With MS2, we obtain for the B3 magnesium monoxide(1 1 0) surface (6.5 Å film) an electron affinity of 2.51 eV. Experimentally, MgO (rocksalt, Fm-3m) has an electron affinity of 0.85 eV (300 K).
With PBE+D3(BJ), we obtain for a sheet of InGaSe2 [P-3m1] (3 layers) (remark: doubtful) an electron affinity of 4.47 eV.
Calculations on a free-standing 2D crystal of 2H-WSSe [P63mc] (3 layers) with PBE (remark: doubtful) yield an electron affinity of 3.24 eV.
With LDA, we obtain for the ordered Ga0.5Al0.5P(11-20) surface [P3m1] (3.9 Å film) an electron affinity of 4.05 eV.
Calculations on the ordered Mg0.2Cd0.8Se0.6Te0.4(11-20) surface [R3m] (6.6 Å film) with LAK yield an electron affinity of 3.63 eV.
With PBE, we obtain for the (110) surface of Cs2CaZnBr6 [Fm-3m] (15.7 Å film) an electron affinity of 3.73 eV.
Calculations on a sheet of SnPtS4 [P2/m] (2 layers) with HSE06@PBE yield an electron affinity of 4.63 eV.
Calculations on the Al2NP(11-20) surface [R3m] (6.9 Å film) with PBE yield an electron affinity of 4.01 eV.
Calculations on the ordered AlP0.25As0.75(0 1 0) surface [Cm] (8.0 Å film) with PBE yield an electron affinity of 4.24 eV.
Calculations on the (0 1 0) facet of CaZrS3 (calcium zirconium sulfide) [Pnma] (5.5 Å film) with HSE06@PBE yield an electron affinity of 3.80 eV.
Calculations on a free-standing 2D crystal of ordered W0.5Mo0.5S1.5Te0.5 [Pmn21] (1 layer) with HSE06@PBE (remark: doubtful) yield an electron affinity of 3.98 eV.
With PBEsol, we obtain for the (11-20) surface of HgZnSSe [P3m1] (6.1 Å film) an electron affinity of 4.22 eV.